First-principles data

[PW91] ordered TiGa0.5Al0.5 [#47]: N(E) within ~0.4 eV of E_F = 0.822 states/eV per atom
[r2SCAN+rVV10] Na2NiO2 [#71], point defect Na_Ni⁰, pure-element reservoirs, 35-atom supercell (remark: doubtful: it includes the strain energy of another functional's geometry): E_form = 0.78 eV